Calculations on an indium–aluminum defect pair ($\mathrm{In_{Ge}}$–$\mathrm{Al_{Ge}}$) in diamond-cubic germanium in No. 227 (net magnetization 1 μB (q = -1), 0 μB (q = -2)) with DD-r2SCAN (remark: the pair isn't bound at some charges; the carrier changes its orbital on the way; such barriers missed their lab check, and real ones can be far lower) yield an electron capture barrier E$_{b}$ (classical, CCD, initial charge state q = -1) of 0.03 eV, a nonradiative electron capture barrier in the Marcus approximation, charge state -1 before capture of 0.05 eV and an activation barrier for capture of a hole at charge -2, Marcus model of 0.15 eV.
Calculations on an interstitial nitrogen atom ($\mathrm{N_{i}}$) in monoclinic zirconium oxide (net magnetization 1 μB (q = +2), 0 μB (q = +1)) with HISS (remark: the host also self-traps holes; such barriers missed their lab check, and real ones can be far lower) yield a classical barrier to hole trapping by the defect in charge state +1, from configuration-coordinate curves of 0.14 eV and an activation barrier for capture of a hole at charge +1, Marcus model of 0.06 eV.
Calculations on Sb on Hf's site in HfZrO4 in Pc (net spin 1 μB at charge 0 and 0 μB at charge -1) with r²SCAN (remark: one charge is never the lowest (negative U); the host also self-traps holes; such barriers missed their lab check, and real ones can be far lower) yield a classical barrier to hole trapping by the defect in charge state -1, from configuration-coordinate curves of 0.45 eV and an activation barrier for capture of a hole at charge -1, Marcus model of 0.33 eV.
With r²SCAN, we obtain for hafnium-site strontium ($\mathrm{Sr_{Hf}}$) in ferroelectric orthorhombic hafnium dioxide (spin-polarized, total moment 2 μB at charge state +2 and 1 μB at charge state +1, not the lowest-energy structure but a metastable one at charge state +1) (remark: the same atoms are lower as another defect; one charge would lose its carrier to a band; from an extrapolated curve; such barriers missed their lab check, and real ones can be far lower) a classical barrier to hole trapping by the defect in charge state +1, from configuration-coordinate curves of 0.25 eV and an activation barrier for capture of a hole at charge +1, Marcus model of 0.25 eV.
Calculations on a gallium–aluminum defect pair ($\mathrm{Ga_{Si}}$–$\mathrm{Al_{Si}}$) in diamond cubic elemental silicon (net magnetization 1 μB (q = -1), 0 μB (q = -2)) with HSE06 (remark: the pair isn't bound at some charges; such barriers missed their lab check, and real ones can be far lower) yield an electron capture barrier E$_{b}$ (classical, CCD, initial charge state q = -1) of 0.00 eV, a nonradiative electron capture barrier in the Marcus approximation, charge state -1 before capture of 0.00 eV and an activation barrier for capture of a hole at charge -2, Marcus model of 0.69 eV.
With r²SCAN, we obtain for a vacancy–zinc defect pair ($\mathrm{Va_{N}}$–$\mathrm{Zn_{Ga}}$) in wurtzite gallium mononitride in No. 186 (net magnetization 0 μB (q = +2), 1 μB (q = +1)) (remark: one charge is never the lowest (negative U); from an extrapolated curve; such barriers missed their lab check, and real ones can be far lower) an electron capture barrier E$_{b}$ (classical, CCD, initial charge state q = +2) of 0.32 eV.
Calculations on aluminum-site chromium ($\mathrm{Cr_{Al}}$) in rhombohedral perovskite lanthanum aluminum oxide (net magnetization 1 μB (q = +2), 2 μB (q = +1)) with DD-r2SCAN (remark: a lower electronic state was found; such barriers missed their lab check, and real ones can be far lower) yield a classical barrier to hole trapping by the defect in charge state +1, from configuration-coordinate curves of 0.03 eV and an activation barrier for capture of a hole at charge +1, Marcus model of 0.03 eV.
Calculations on Ru on Ti's site in rutile TiO2 in P42/mnm (net spin 1 μB at charge -1 and 0 μB at charge -2) with HSE06 (remark: depends on the cell's size; the host also self-traps holes; such barriers missed their lab check, and real ones can be far lower) yield a classical barrier to hole trapping by the defect in charge state -2, from configuration-coordinate curves of 1.99 eV and an activation barrier for capture of a hole at charge -2, Marcus model of 2.28 eV.
With DD-r2SCAN, we obtain for a hydrogen–lithium defect pair ($\mathrm{H_{i}}$–$\mathrm{Li_{Ga}}$) in beta-gallia in No. 12 (gallium site having 4 oxygen neighbours, mean distance 1.84 Å, excess of spin-up over spin-down worth 1 μB at charge 0 and 0 μB at charge -1) (remark: such barriers missed their lab check, and real ones can be far lower) an electron capture barrier E$_{b}$ (classical, CCD, initial charge state q = 0) of 0.61 eV and a nonradiative electron capture barrier in the Marcus approximation, charge state 0 before capture of 0.75 eV.
Calculations on aluminum-site tungsten ($\mathrm{W_{Al}}$) in α-aluminium oxide in No. 167 (net magnetization 0 μB (q = +3), 1 μB (q = +2)) with r²SCAN (remark: a lower state was found; such barriers missed their lab check, and real ones can be far lower) yield a classical barrier to hole trapping by the defect in charge state +2, from configuration-coordinate curves of 0.07 eV and an activation barrier for capture of a hole at charge +2, Marcus model of 0.06 eV.
Calculations on Mn on Y's site in C-type Y2O3 (on the Y site with 6 O neighbours at a mean 2.28 Å, net spin 4 μB at charge 0 and 5 μB at charge -1) with HISS (remark: such barriers missed their lab check, and real ones can be far lower) yield an electron capture barrier E$_{b}$ (classical, CCD, initial charge state q = 0) of 0.24 eV and a nonradiative electron capture barrier in the Marcus approximation, charge state 0 before capture of 0.27 eV.
Calculations on silicon-site vanadium complexed with silicon-site arsenic in 4H-carborundum (Si_h–Si_k site pair, M(q = +1) = 1 μ_B, M(q = 0) = 2 μ_B) with HISS (remark: from an extrapolated curve; such barriers missed their lab check, and real ones can be far lower) yield a classical barrier to hole trapping by the defect in charge state 0, from configuration-coordinate curves of 0.79 eV.
With r²SCAN, we obtain for a hydrogen–indium defect pair ($\mathrm{H_{i}}$–$\mathrm{In_{Zn}}$) in B4 zinc monoxide (spin-polarized, total moment 1 μB at charge state +1 and 0 μB at charge state 0, not the lowest-energy structure but a metastable one at charge state 0) (remark: one charge is never the lowest (negative U); the pair isn't bound at some charges; one charge would lose its carrier to a band; such barriers missed their lab check, and real ones can be far lower) an electron capture barrier E$_{b}$ (classical, CCD, initial charge state q = +1) of 0.19 eV and a classical barrier to hole trapping by the defect in charge state 0, from configuration-coordinate curves of 0.28 eV.
With HSE06, we obtain for boron-site titanium ($\mathrm{Ti_{B}}$) in cubic boron monoarsenide (spin-polarized, total moment 0 μB at charge state +1 and 1 μB at charge state 0, not the lowest-energy structure but a metastable one at charge state +1) (remark: such barriers missed their lab check, and real ones can be far lower) a classical barrier to hole trapping by the defect in charge state 0, from configuration-coordinate curves of 0.46 eV and an activation barrier for capture of a hole at charge 0, Marcus model of 0.46 eV.
With r²SCAN, we obtain for indium on the phosphorus site ($\mathrm{In_{P}}$) in zinc-blende indium monophosphide in No. 216 (net magnetization 2 μB (q = +2), 3 μB (q = +1)) (remark: the spin is unsure; such barriers missed their lab check, and real ones can be far lower) a classical barrier to hole trapping by the defect in charge state +1, from configuration-coordinate curves of 0.05 eV.
Calculations on germanium-site mercury ($\mathrm{Hg_{Ge}}$) in rutile germanium oxide (net magnetization 0 μB (q = +2), 1 μB (q = +1)) with r²SCAN (remark: a lower electronic state was found; one charge would lose its carrier to a band; the carrier changes its orbital on the way; from an extrapolated curve; such barriers missed their lab check, and real ones can be far lower) yield an electron capture barrier E$_{b}$ (classical, CCD, initial charge state q = +2) of 2.08 eV and a classical barrier to hole trapping by the defect in charge state +1, from configuration-coordinate curves of 0.51 eV.
With HISS, we obtain for a hydrogen–vacancy defect pair ($\mathrm{H_{i}}$–$\mathrm{Va_{Si}}$) in alpha-quartz silicon(IV) oxide (spin-polarized, total moment 1 μB at charge state -2 and 0 μB at charge state -3, not the lowest-energy structure but a metastable one at charge state -2) (remark: one charge is never the lowest (negative U); an unsure charge correction; from an extrapolated curve; such barriers missed their lab check, and real ones can be far lower) a classical barrier to hole trapping by the defect in charge state -3, from configuration-coordinate curves of 2.31 eV.
Calculations on W on In's site next to a vacancy of Zn in InGaZnO4 in P2/m (with its cations ordered, on the In site with 6 O neighbours at a mean 2.19 Å, net spin 0 μB at charge +1 and 1 μB at charge 0) with HISS (remark: such barriers missed their lab check, and real ones can be far lower) yield an electron capture barrier E$_{b}$ (classical, CCD, initial charge state q = +1) of 0.00 eV, a nonradiative electron capture barrier in the Marcus approximation, charge state +1 before capture of 0.00 eV, a classical barrier to hole trapping by the defect in charge state 0, from configuration-coordinate curves of 1.29 eV and an activation barrier for capture of a hole at charge 0, Marcus model of 1.07 eV.
Calculations on an oxygen interstitial ($\mathrm{O_{i}}$) in hexagonal lanthanum(III) oxide in No. 164 (spin-polarized, total moment 0 μB at charge state 0 and 1 μB at charge state -1, not the lowest-energy structure but a metastable one at charge state 0) with DD-r2SCAN (remark: a lower electronic state was found; one charge is never the lowest (negative U); one vibration describes it poorly; from an extrapolated curve; such barriers missed their lab check, and real ones can be far lower) yield an electron capture barrier E$_{b}$ (classical, CCD, initial charge state q = 0) of 0.05 eV and a nonradiative electron capture barrier in the Marcus approximation, charge state 0 before capture of 0.00 eV.
With DD-r2SCAN, we obtain for titanium-site magnesium ($\mathrm{Mg_{Ti}}$) in antiferrodistortive strontium titanium oxide (spin-polarized, total moment 0 μB at charge state 0 and 1 μB at charge state -1, not the lowest-energy structure but a metastable one at charge state -1) (remark: one charge is never the lowest (negative U); one vibration describes it poorly; depends on the cell's size; may include a distortion of the host itself; such barriers missed their lab check, and real ones can be far lower) a classical barrier to hole trapping by the defect in charge state -1, from configuration-coordinate curves of 0.68 eV.
With r²SCAN, we obtain for gallium-site antimony ($\mathrm{Sb_{Ga}}$) in 3C-gallium monophosphide (net magnetization 1 μB (q = +1), 0 μB (q = 0)) (remark: such barriers missed their lab check, and real ones can be far lower) a classical barrier to hole trapping by the defect in charge state 0, from configuration-coordinate curves of 0.81 eV and an activation barrier for capture of a hole at charge 0, Marcus model of 0.86 eV.
With HISS, we obtain for a palladium substitutional ($\mathrm{Pd_{C}}$) in diamond (carbon) (net magnetization 3 μB (q = -1), 2 μB (q = -2)) (remark: from an extrapolated curve; such barriers missed their lab check, and real ones can be far lower) an electron capture barrier E$_{b}$ (classical, CCD, initial charge state q = -1) of 0.06 eV.
With HSE06, we obtain for Zn on Si's site in zinc-blende SiGe in F-43m (an ordered alloy, net spin 1 μB at charge -1 and 0 μB at charge -2) (remark: such barriers missed their lab check, and real ones can be far lower) an electron capture barrier E$_{b}$ (classical, CCD, initial charge state q = -1) of 0.38 eV.
Calculations on oxygen-site fluorine ($\mathrm{F_{O}}$) in sinoite (disilicon dinitride oxide) (net magnetization 0 μB (q = +1), 1 μB (q = 0)) with HISS (remark: one charge is never the lowest (negative U); one vibration describes it poorly; such barriers missed their lab check, and real ones can be far lower) yield a classical barrier to hole trapping by the defect in charge state 0, from configuration-coordinate curves of 1.36 eV.
With HISS, we obtain for tin-site rhodium ($\mathrm{Rh_{Sn}}$) in rutile tin(IV) oxide in No. 136 (net magnetization 1 μB (q = 0), 0 μB (q = -1)) (remark: such barriers missed their lab check, and real ones can be far lower) an electron capture barrier E$_{b}$ (classical, CCD, initial charge state q = 0) of 0.18 eV, a nonradiative electron capture barrier in the Marcus approximation, charge state 0 before capture of 0.19 eV, a classical barrier to hole trapping by the defect in charge state -1, from configuration-coordinate curves of 1.09 eV and an activation barrier for capture of a hole at charge -1, Marcus model of 0.99 eV.
Calculations on a phosphorus–germanium defect pair ($\mathrm{P_{Si}}$–$\mathrm{Ge_{Si}}$) in β-trisilicon tetranitride (spin-polarized, total moment 0 μB at charge state -1 and 1 μB at charge state -2, not the lowest-energy structure but a metastable one at charge state -2) with DD-r2SCAN (remark: it has rearranged away from the named sites; one charge is never the lowest (negative U); such barriers missed their lab check, and real ones can be far lower) yield an electron capture barrier E$_{b}$ (classical, CCD, initial charge state q = -1) of 0.04 eV and a nonradiative electron capture barrier in the Marcus approximation, charge state -1 before capture of 0.05 eV.
With r²SCAN, we obtain for F on O's site in ZrSiO4 in I41/amd (net spin 1 μB at charge 0 and 0 μB at charge -1, in a metastable form at charge 0) (remark: one charge is never the lowest (negative U); such barriers missed their lab check, and real ones can be far lower) an electron capture barrier E$_{b}$ (classical, CCD, initial charge state q = 0) of 0.01 eV, a nonradiative electron capture barrier in the Marcus approximation, charge state 0 before capture of 0.01 eV, a classical barrier to hole trapping by the defect in charge state -1, from configuration-coordinate curves of 1.07 eV and an activation barrier for capture of a hole at charge -1, Marcus model of 0.81 eV.